Simulation summary

## orthorhombic RuB2, +0.5% equibiaxial strain in (100)
r2SCAN+SOC results
DOS near E_F (about ±0.2 eV): 0.188 states/eV per atom
strain energy: 0.905 meV/atom
average of the two in-plane principal stresses (tension taken as positive): 3.346 GPa

## orthorhombic Y4PSb3 in Cmmm
PBEsol results
volume per atom: 26.9 Å3/atom

## cubic CaRbCl3 in Pm-3m
optB88-vdW results
remark: without LO-TO splitting
maximum zone-center phonon frequency (no LO-TO splitting): 291 cm⁻¹

## In2HfO5 in Cmcm
PET-OMAD-S (machine-learned potential) results
lowest Γ-point phonon frequency excluding acoustic modes (imaginary reported as negative): 73.64 cm⁻¹
Tr(κ_L)/3 at 300 K: 6.216 W/(m·K)
lattice thermal conductivity (κ_xx + κ_yy + κ_zz)/3 at 300 K with one isotope per element: 6.224 W/(m·K)

## Mg2ZrTi in P4mm
r2SCAN+rVV10 results
heat of formation: 0.02 eV per atom

## YHfPt4Ge2 in P-6m2
PET-OMat-S (machine-learned potential) results
modulus of rigidity (Hill average): 51.96 GPa
E_VRH: 140.3 GPa
C11: 239.0 GPa
C12: 164.8 GPa
C13: 95.18 GPa
C33: 224.9 GPa

## cubic ScLaF6 in Fm-3m
PBEsol results
remark: doubtful
reciprocal of the direction-averaged inverse hole effective mass: 6.391 m_0

## orthorhombic SnCd2Se2S2 in Fmm2
PBEsol results
remark: doubtful
ε_∞ (isotropic average): 6.923
directionally averaged long-wavelength refractive index: 2.631